Computed values

The reaction Hf(C2H5)* + F* + Zn(C2H5)2(g) → Hf(C2H5)2* + ZnF(C2H5)(g) at a top Hf atom (originally bonded to 6 F) on HfF$_4$(100) slab (1.52 nm² cell) was studied in RPBE//r2SCAN+rVV10 (remark: not checked against measurements), where its reaction energy ΔE for taking up the ligand equals 1.64 eV.
Within transition-state theory on r2SCAN+rVV10, the reaction N-H* + HfCp2Me2 → N-Hf(C5H5)Me2* + CpH (HfCp2Me2 = bis(cyclopentadienyl)dimethylhafnium) on AlN(0001), with NH2 on three in four of the top Al atoms and NH3 on the rest (1.00 nm² cell, gas at 10 Pa) (remark: this method missed its lab check on sticking probabilities; crowded by its periodic images; other bonds change too; the polar slab has an unscreened field) is found to have a common logarithm of the net per-site reaction rate in s⁻¹ at 150 °C, competition from other reactions ignored of -24.5, a common logarithm of the net per-site reaction rate in s⁻¹ at 250 °C, competition from other reactions ignored of -20.1, a common logarithm of the net per-site reaction rate in s⁻¹ at 350 °C, competition from other reactions ignored of -17.2 and a common logarithm of the net per-site reaction rate in s⁻¹ at 450 °C, competition from other reactions ignored of -15.0.